DFT results

1. bixbyite indium oxide (Ia3̄), (Ge(In)–N(O)) defect complex, charge +1, spin 1/2, on the In site with 6 O at a mean 2.18 Å, about C1 symmetry, nucleus: N with 1 Ge at 1.96 Å and 3 In at 2.21 to 2.50 Å, part of the defect and with the most spin: HSE (remark: this charge is never the stable one) ¹⁴N A-tensor eigenvalue of smallest magnitude -11.1 MHz, principal component of A(¹⁴N) with the second-largest magnitude -11.5 MHz, ¹⁴N hyperfine A-tensor eigenvalue with the largest absolute value 100 MHz, core polarisation term of the ¹⁴N isotropic HFCC -38.7 MHz
2. ZB indium phosphide, Siᵢ center: HSE (remark: a lower state may be missing; the guest may have taken a host atom's site; this method missed its lab check) E(+2/0) - E_VBM 1.29 eV, E_CBM - E(+2/0) 0.13 eV
3. MgO in the rock-salt structure with Be occupying 2 of the 16 Mg sites in the cell, one quasi-random cell, (001) film clamped to the lattice of VN, space group P1: r2SCAN+rVV10 (remark: not checked against measurements) strain energy relative to the unstrained cell 10.8 meV per formula unit, ½(σ11 + σ22) in the film plane (positive when tensile) -5.6 GPa, externally imposed biaxial lattice strain (tension taken as positive) -1.76 %
4. the gas-phase reaction Sn(NMe2)2(OiPr)2 → Sn(NMe2)2(OiPr) + OiPr: PBE0-D3(BJ) interatomic distance from tin to the oxygen atom of the leaving ligand in the reactant 1.972 angstrom, total Wiberg-Mayer bond index to the leaving ligand 0.69, k_rel (relaxed force constant) of the bond undergoing dissociation 290 N/m, q_Bader(leaving ligand) in the reactant -0.63 e, non-ZPE-corrected dissociation energy to fragments in their unrelaxed geometries 330 kJ mol⁻¹
5. an O vacancy near the interface of amorphous Al2O3 on amorphous InGaZnO4, 0.4 Å into the amorphous Al2O3 from interface 2, at a site bonded to 2 Al + 2 In: HISS (remark: one site in one model; one charge is only metastable; includes a wider rearrangement of the stack; not converged with the cell's size; an unsure charge correction; a lower structure may be missing; the same calculation in HSE06 missed its lab check) thermodynamic transition level ε(+2/+1) relative to the valence band maximum of amorphous InGaZnO₄ 4.73 eV, thermodynamic transition level ε(+2/0) relative to the valence band maximum of amorphous InGaZnO₄ 3.90 eV
6. AlB2-type hafnium diboride, r2SCAN structure: GGA-PBEsol ⟨vF⟩ 9.82 ×10⁵ m/s
7. an O vacancy with added 2 H near the interface of amorphous Al2O3 on amorphous InGaZn4O7, 0.7 Å into the amorphous Al2O3 from interface 1: TASK (remark: one site in one model; shallow levels aren't counted; the passivant doesn't stay bonded at the defect; includes a wider rearrangement of the stack) equilibrium charge state for EF = E_VBM of a-InGaZn₄O₇ 4 e, q(EF = E_CBM), a-InGaZn₄O₇ 2 e
8. amorphous InGaZnO4 (cooled at 3 K/ps), O vacancy (charge +1; the missing O was bonded to 1 In and 2 Ga; nearest metals Ga at 1.8 Å, Ga at 2.0 Å, In at 2.5 Å, In at 3.2 Å and Ga at 3.7 Å): LAK on r2SCAN geometries (remark: not checked against measurements; a learned potential made the glass; this form is never the stable one in HSE06) standard deviation of the full EPR spectrum due to In, Ga and H hyperfine splittings 45.7 mT, overall ESR hyperfine broadening from In, Ga and H nuclei (standard deviation σ, single dominant nucleus excluded) 21.9 mT, spin-density participation ratio normalised to a cell of about 170 atoms 0.054
9. gaseous Al(SiHF2)(CH3)2: ωB97X-D3(BJ) electric dipole moment 2.96 D
10. layered hexagonal phase of GaN containing calcium at 8.33% and zirconium at 8.33% of the cation sites, constrained to stay flat, stress-free, one quasi-random Ga40Ca4Zr4N48 cell: r2SCAN+rVV10 (remark: not checked against measurements) unit-cell edge length a 3.401 angstrom, c 4.682 angstrom
11. reaction Mo((CH3)3CN)2Cl2(g) + 2 SiH(CH3)3(g) → Mo(s) + 2 SiCl(CH3)3(g) + 2 CH3C(CH2)CH3(g) + 2 H2(g) + N2(g): r2SCAN+rVV10//rev-vdW-DF2 (remark: this method missed its lab check, putting depositions too far uphill) ΔE_elec of reaction 1.02 eV, free energy of reaction, ΔGr, at 200 °C and a partial pressure of 1 bar for each gas -2.10 eV, free energy of reaction, ΔGr, at 300 °C and a partial pressure of 1 bar for each gas -2.66 eV, free energy of reaction, ΔGr, at 400 °C and a partial pressure of 1 bar for each gas -3.22 eV
12. second transition state for Si–O bond cleavage by aqueous F⁻ in the SiO₂ cluster model Si(OH)F₂-OSiH₃, 3 further explicit waters, etchant at 1 mol/L, associative path; at this point: Si-O forms: ωB97M-V/SMD//B3LYP-D4 Wiberg bond index of the Si–O bond to the leaving group 0.64, IAO charge on the central Si atom 1.98 e, leaving-oxygen IAO charge -1.03 e, bond order (Wiberg) of the nascent Si–O bond 0.09
13. amorphous phase of In-Ga-Zn-O with 3:1:2 cation stoichiometry, O atom (bonded to 2 In and 1 Ga; 3.02 Å from the defect) at an O vacancy holding one H (charge +1; as H on metal; the missing O was bonded to 4 In; nearest metals In at 2.0 Å, In at 2.3 Å, In at 2.4 Å, In at 2.4 Å and In at 3.4 Å): LAK on r2SCAN geometries (remark: such values missed their lab check; a learned potential made the glass; the structure isn't a minimum in HSE06; includes a lasting rearrangement of the glass) ¹⁷O quadrupolar coupling constant C_Q 4.04 MHz
14. gas-phase dissociative ionization e⁻ + SiMe2(NC4H8) → SiMe2⁺ + NC4H8 + 2 e⁻, ligand: pyrrolidino: B2GP-PLYP-D3(BJ)//ωB97X-D3(BJ) (remark: not checked against measurements) thermodynamic threshold (T = 0 K) 10.59 eV
15. O/Cu(100) with 1.0 O atoms nm⁻² adsorbed on the originally clean surface, reaction H2O(g) → O(surface) + H2(g), 1.01 nm² cell: rev-vdW-DF2//r2SCAN+rVV10 (remark: r2SCAN+rVV10 missed its lab check) ΔEr averaged over coverage from 0 to this value 0.42 eV
16. step Al(N(CH₃)₂)Cl₂* → AlCl₂* + N(CH₃)₂* on the Al/Sc-terminated Al₃Sc(111) surface: rev-vdW-DF2 d(Al–N) at the transition state for the bond being cleaved 2.98 angstrom, modulus of the imaginary harmonic frequency of the transition structure on a rigid slab 114 cm⁻¹, q_Bader(ads) at the TS -1.44 e, zero-point energy correction to the forward activation energy -0.08 eV